Computed values

## Ba2CuNbO6 (space group Fm-3m), (111) slab
DFT (r2SCAN) results
E_ads(H) on an anion: -2.32 eV

## Mg5Cr7O16 (space group C2221), (110) slab, on: anion, u: Cr 3
r2SCAN+U with 3 eV on Cr results
E_ads(H) on an anion: -2.31 eV

## PbCe2ThGe4O16 (space group P1), (010) slab
DFT (r2SCAN) results
E_ads(H) on an anion: -2.07 eV

## Ba2CuUO6 (space group I4/m), (112) slab, on: anion
DFT (r2SCAN) results
E_ads(H) on an anion: -1.17 eV

## K3Mo2O8 (space group C2/c), (10-1) surface, on: anion
r2SCAN+U results
E_ads(H) on an anion: -0.91 eV

## CoVO4 (space group Cmcm), (011) slab, on: anion
r2SCAN+U results
E_ads(H) on an anion: -1.75 eV

## RhTi23O48 (space group Cm), (001) slab, on: anion
r2SCAN+U results
E_ads(H) on an anion: -1.58 eV

## C4AF (space group P21/m), (001) slab, on: anion
r2SCAN+U results
E_ads(H) on an anion: -1.80 eV